With r2SCAN, we obtain for a Cr interstitial in anatase O2Ti (I41/amd) (remark: a lower state may be missing) a m_loc(Cr), q = +4, PAW-sphere projection of 1.79 μ_B, a m_loc(Cr), q = +3, PAW-sphere projection of 2.46 μ_B and a m_loc(Cr), q = +2, PAW-sphere projection of 3.05 μ_B. With r2SCAN, we obtain for a Cr atom occupying an Al lattice site in α-Al2O3 (R-3c) a m_loc(Cr), q = +2, PAW-sphere projection of 1.15 μ_B, a m_loc(Cr), q = +1, PAW-sphere projection of 1.86 μ_B, a m_loc(Cr), q = 0, PAW-sphere projection of 2.63 μ_B, a m_loc(Cr), q = -1, PAW-sphere projection of 3.35 μ_B and a m_loc(Cr), q = -2, PAW-sphere projection of 3.86 μ_B. Calculations on a Cr interstitial in monoclinic O2Zr with r2SCAN (remark: a lower state may be missing) yield a m_loc(Cr), q = +5, PAW-sphere projection of 0.95 μ_B, a m_loc(Cr), q = +4, PAW-sphere projection of 1.75 μ_B, a m_loc(Cr), q = +3, PAW-sphere projection of 2.49 μ_B, a m_loc(Cr), q = +2, PAW-sphere projection of 3.10 μ_B, a m_loc(Cr), q = +1, PAW-sphere projection of 2.52 μ_B and a m_loc(Cr), q = 0, PAW-sphere projection of 2.23 μ_B. With r2SCAN, we obtain for a Cr interstitial in α-Ga2O3 (remark: a lower state may be missing) a m_loc(Cr), q = +4, PAW-sphere projection of 1.86 μ_B, a m_loc(Cr), q = +3, PAW-sphere projection of 2.57 μ_B and a m_loc(Cr), q = +2, PAW-sphere projection of 1.84 μ_B.